Computed values

Calculations on Al2PSb (space group P3m1) ([11-20] axis strained uniaxially by -3%) with revPBE0 yield a calculated E_gap of 1.5 eV.
With HISS, we obtain for AlGaNP (space group P3m1) a calculated E_gap of 0.6 eV.